First-principles data

Task: estimate the RPBE + defect scattering theory result for Ge on Al's site in CuAl2 [I4/mcm] (remark: not checked against measurements).
Answer: isotropic average of the dilute-limit defect resistivity per at.% 1.56 μΩ cm per at.%

Task: estimate the HISS result for N on O's site in amorphous In-Ga oxide (In:Ga = 1:1) (at an O site originally bonded to Ga at 1.82 Å, In at 2.03 Å, Ga at 2.11 Å) (remark: a learned potential made the glass; not checked against measurements, and a related check on crystals missed; a single hole may be bound too weakly; one site in one model; includes a lasting rearrangement of the glass).
Answer: correlation energy U including structural relaxation -0.16 eV

Task: estimate the r²SCAN ΔSCF on HSE06 geometries result for an O atom (bonded to 3 Al at 1.77 to 1.94 Å; 2.7 Å into the amorphous Al2O3 from the interface) in a stack of Al2O3-covered Si(001) (remark: atoms' shifts narrowly missed their lab check; one small model of the interface).
Answer: O 1s BE shift (reference: mean peak position inside the amorphous Al2O3 film) -0.41 eV

Task: estimate the HSE06 on r²SCAN geometries result for an O atom (bonded to 1 In and 2 Zn; 3.32 Å from the defect) at interstitial H (charge +1; as a hydroxyl; nearest metals Zn at 2.5 Å, Zn at 2.6 Å, Zn at 2.6 Å, In at 2.7 Å and In at 3.2 Å) in low-density amorphous structure of InGaZnO4 at 5.24 grams per cubic centimetre (remark: such values missed their lab check; a learned potential made the glass; includes a lasting rearrangement of the glass).
Answer: ¹⁷O quadrupolar coupling constant C_Q 5.19 MHz

Q: What does r²SCAN on rescaled PBEsol geometries give for cleavage through a sheet of Nb on Co sites in the (0001) plane of Co [P63/mmc] (4.78 Nb per nm² or 1 per 4 primitive cells of the plane, neutral cell, cut between atomic planes 1.98 Å apart) (remark: the same calculation in PBEsol missed its lab check)?
A: The E_seg per Nb atom (bulk → relaxed cleavage surface, negative values weaken cohesion) is -0.20 eV and the change in relaxed work of separation ΔW_sep/W_sep,0 relative to the pure crystal is -3.5 %.

Task: estimate the r²SCAN result for the Au–C complex (AuSi–CSi) in c-Si (net spin moment: 1 μB for charge 0, 2 μB for charge -1) (remark: the spin is unsure; such values missed their lab check).
Answer: luminescence band width at 0 K for capture of an electron by the defect with charge 0 0.10 eV and full width at half maximum of the emission band at 0 K for hole capture at charge -1 0.04 eV

Task: estimate the harmonic transition-state theory on optB88-vdW//rev-vdW-DF2 result for the reaction CH2C(CH2)NCCHN* → CH2C(CH2)NC* + HCN* on Ni-terminated δ-Ni2Si(100) (axes b < a < c) (remark: the same calculation in rev-vdW-DF2 missed its lab check on barriers).
Answer: log10(kf/s⁻¹) at 200 °C 1.5, log10(kf/s⁻¹) at 300 °C 3.7, log10(kf/s⁻¹) at 400 °C 5.3 and base-10 logarithm of the per-site reverse rate constant in s⁻¹ at 300 °C and unit coverages 4.4

Task: estimate the HSE06 ΔSCF on r²SCAN geometries result for a random atom in amorphous In-Ga-Zn oxide (In:Ga:Zn = 2:3:1) (defect-free) (remark: not checked against measurements; a learned potential made the glass).
Answer: avg. ΔBE(Zn 2p) (4 sites, vs. mean Zn BE of the defect-free film) 0.17 eV, ΔBE(Zn 2p) relative to the Zn mean in the defect-free film (min of 4 sites) -0.06 eV, Zn 2p binding energy minus its mean over Zn atoms in the defect-free film, highest of 4 sites 0.42 eV and 1σ spread of the Zn 2p core-level binding-energy shift over 4 sites 0.20 eV

Task: estimate the RPBE-D3//r²SCAN+rVV10 result for ZnEt2 adsorbed on bare Ge(100), with buckled dimers (p(2×2)) (coverage 0.78 per nm², reacted: split into ZnC2H5 (on Ge) and C2H5 (on Ge), 1 Zn-C bond opened) (remark: the same calculation in r2SCAN+rVV10 missed its lab check; other products may be lower).
Answer: E_ads for reactive adsorption from the gas phase (negative if exothermic) -1.89 eV

Task: estimate the r²SCAN+rVV10 result for the reaction O-H* + TiCl4 → O-TiCl3* + HCl on disordered RuO2 layer on Ru(0001), with 3.8 OH per nm² (a model of ruthenium's native oxide) (1.57 nm² cell) (remark: one patch of a glass that a learned potential made; other bonds change too).
Answer: Ti–O bond length of the newly formed bond in the product 1.94 Å

Q: What does HSE06 (relaxed in HSE06) give for (N2)_i in amorphous In–Ga–Zn–O (In:Ga:Zn = 1:1:2) (site beside a cavity, molecular N2 when q = 0, no metal–N bond at either end, n-type limit with EF at the CBM, vs. N2 gas) (remark: a learned potential made the glass; not checked against measurements; without dispersion; one site in one model)?
A: The E_form, charge state 0 is 0.99 eV.

Task: estimate the rev-vdW-DF2//r²SCAN+rVV10 result for the reaction Ru(EtCp)2 → Ru(EtCp)* + EtCp* (Ru(EtCp)2 = bis(ethylcyclopentadienyl)ruthenium) at a full inhibitor layer of butanal (bound by butanal → C4H7O* + ½ H2; 5.9 per nm²), less one molecule per cell, on bare Mo(110) surface (cell footprint 1.54 nm²) (remark: not checked against measurements; from a constrained structure, not a true saddle; the inhibitors move aside, over an unknown barrier).
Answer: transition-state energy relative to the separated reactants 6.59 eV, activation barrier relative to the adsorbed state 7.20 eV and change in transition-state energy on inhibition, inhibited minus uninhibited, most favourable site on each surface 8.76 eV

Q: What does PBEsol give for Ir [Fm-3m] ((111)[11-2] shear test under a steady hydrostatic tensile preload of 2 GPa, otherwise free to deform, stress and strain zeroed after preloading) (remark: past the first instability in r2SCAN)?
A: The shear force per unit deformed area at 12.2% shear strain is 19.4 GPa, the shear force per unit deformed area at 14% shear strain is 20.1 GPa, the shear force per unit deformed area at 15.2% shear strain is 20.3 GPa, the shear force per unit deformed area at 17.5% shear strain is 19.8 GPa and the shear force per unit deformed area at 21% shear strain is 15.7 GPa.

Q: What does PBEsol ΔSCF on r²SCAN+rVV10 geometries give for a C atom (in C3H6O; bonded to O and 2 C, and to C of the surface) of reacted acetone (turned into C4H9O (with CH3 from the slab, on Si)) on amorphous SiO2 surface at a coverage of 4.1 Si-CH3 groups per nm² (coverage = 0.69/nm2) (remark: not checked against measurements; one small patch, and a learned potential made the glass; other products may be lower)?
A: The core-level C 1s binding-energy shift (relative to C bonded to O and 2 C in gaseous acetone) is -1.74 eV.

Q: What does PBE0-D3(BJ) give for gaseous GaMe2?
A: The molecular dipole is 0.60 D, the ε_HOMO is -4.92 eV, the calculated HOMO-LUMO separation is 3.00 eV, the zero-point vibrational energy is 183.1 kJ/mol, the standard molar entropy at 298 K is 323 J/(mol K) and the strongest infrared absorption peak, harmonic wavenumber is 542 1/cm.

Task: estimate the optB88-vdW//rev-vdW-DF2 result for splitting of CH2OH* into CH2* + OH* on the mixed hafnium/nitrogen-terminated HfN(100) surface (remark: not checked against measurements; the program warned about an electronic state).
Answer: ΔE of reaction with adsorbates at infinite separation -1.21 eV